Calculated properties

TaVW₃ in Cmcm, no. 63 was studied in r²SCAN (remark: metallic, and in good metals electrons carry most of the heat), where its bulk over shear modulus equals 2.92, its longitudinal sound speed equals 4.86 km/s, its transverse sound speed equals 2.35 km/s, its mean sound speed equals 2.65 km/s, its Debye temperature equals 315 K and its minimum lattice thermal conductivity equals 0.85 W/(m K).
Br₈CsIn₃ in P-3m1, no. 164 was studied in r²SCAN+rVV10 shifted to the HSE06 gap, where its onset of direct absorption at 1 per μm equals 3.03 eV, its computed onset above band gap equals 0.34 eV, its onset of direct absorption at 10 per μm equals 3.55 eV, its direct absorption at 589 nm equals 0.00 per μm and its efficiency of an ideal solar cell 0.5 μm thick by direct absorption equals 3.7 %.
As₂NaNbO₇ in P1, no. 1 was studied in r²SCAN, where its mean Bader basin volume (Na) equals 9.6 Å³, its mean Bader basin volume (Nb) equals 9.5 Å³, its mean Bader basin volume (As) equals 12.1 Å³ and its mean Bader basin volume (O) equals 15.5 Å³.
Within r²SCAN, K2AgS8O26 in P-1 is found to have a volume of 14.9 Å³/atom.
Within r²SCAN, AgCaS₃Sc in P2₁/m, no. 11 is found to have a volume of 20.5 Å³/atom.
Rb2TcCl6 in I4/mmm was studied in HSE06, where its computed band gap equals 3.13 eV.
ErCo2Ge2 in I4/mmm was studied in r²SCAN, where its elastic constant (C11) equals 212 GPa, its elastic constant (C12) equals 64.5 GPa, its elastic constant (C13) equals 95.6 GPa, its elastic constant (C33) equals 221 GPa, its elastic constant (C44) equals 79.6 GPa and its elastic constant (C66) equals 79.1 GPa.
Within r²SCAN+rVV10, Cs₂I₅Li₂Na in C2/m, no. 12 is found to have a mean electron mass of 0.34 m_e.
Fe₂Ga in Pnma, no. 62 was studied in r²SCAN, where its mean Bader basin volume (Fe) equals 12.0 Å³ and its mean Bader basin volume (Ga) equals 13.4 Å³.
In₅MgNi₆ in Immm, no. 71 was studied in r²SCAN, where its reflectance (450 nm) equals 34 %, its reflectance (550 nm) equals 42 %, its reflectance (633 nm) equals 39 % and its reflectance (650 nm) equals 41 %.
Within r²SCAN, Al₈LaSc₃ in R3m, no. 160 is found to have a width of hyperbolic range of 0.00 eV and a mean interband ε2 from 800 to 2500 nm of 38.
Al₃NiRu₂U₃ in P-62m, no. 189 was studied in r²SCAN, where its plasma frequency equals 1.21 eV, its rms Fermi velocity equals 1.67 ×10⁵ m/s, its resistivity times mean free path equals 60.9 ×10⁻¹⁶ Ω m², its lowest plasma frequency equals 1.20 eV, its highest plasma frequency equals 1.24 eV and its resistivity times mean free path along best axis equals 59.0 ×10⁻¹⁶ Ω m².
Within r²SCAN, HfRh₅Sc₂Si₂ in P4/mbm, no. 127 is found to have a mean Bader basin volume (Sc) of 10.5 Å³, a mean Bader basin volume (Hf) of 13.3 Å³, a mean Bader basin volume (Rh) of 20.0 Å³ and a mean Bader basin volume (Si) of 11.0 Å³.
Ba₅HP₃ in P6₃/mcm, no. 193 was studied in r²SCAN+rVV10, where its distance to the next valence band equals 0.33 eV.
Within r²SCAN, LiNpS₃Tl in Cmcm, no. 63 is found to have an energy of formation of -1.46 eV/atom.
AlCa₂Rh₂ in C2/c, no. 15 was studied in r²SCAN, where its elastic constant (C44) equals 32.9 GPa, its elastic constant (C55) equals 36.9 GPa, its elastic constant (C66) equals 36.9 GPa, its elastic constant (C15) equals -16.9 GPa, its elastic constant (C25) equals 0.4 GPa and its elastic constant (C35) equals -2.4 GPa.
Within r²SCAN, BeCeNiSi₂ in I-4m2, no. 119 is found to have an energy of formation of -0.67 eV/atom.
Al₈La₇O₂₄Sc in Pm-3m, no. 221 was studied in r²SCAN, where its field gradient Vzz (Sc) equals 0.00 ×10²¹ V/m², its field gradient Vzz (Al) equals -0.052 ×10²¹ V/m², its field gradient's asymmetry (Al) equals 0.00, its quadrupole coupling size (Al) equals 0.183 MHz and its highest NQR line (Al) equals 0.055 MHz.
Within HSE06, Ca₂FeIrO₆ in C2/m, no. 12 is found to have a sizes of the largest moments within atomic spheres (Fe) of 4.01 μB, a sizes of the largest moments within atomic spheres (Ir) of 0.97 μB and a sizes of the largest moments within atomic spheres (O) of 0.22 μB.
SOCl2 in P21/c was studied in r²SCAN+rVV10, where its mean Bader charge (S) equals 1.77 e, its mean Bader charge (Cl) equals -0.26 e and its mean Bader charge (O) equals -1.25 e.
Within r²SCAN, Hf3Ni6P5 in Pmmn is found to have a nearest neighbours (Ni–P) of 2.19 Å and a nearest neighbours (Hf–P) of 2.67 Å.
Within r²SCAN, CaLa3Pt2 in Pmc21 is found to have a computed band gap of 0.00 eV.
CuF₈HgLi₂ in C2/m, no. 12 was studied in HSE06, where its sizes of the largest moments within atomic spheres (Hg) equals 0.35 μB and its sizes of the largest moments within atomic spheres (F) equals 0.16 μB.
RbK2NpBr6 in P21/c was studied in r²SCAN+U, where its computed least direct gap equals 2.85 eV and its computed band gap with spin-orbit coupling equals 2.76 eV.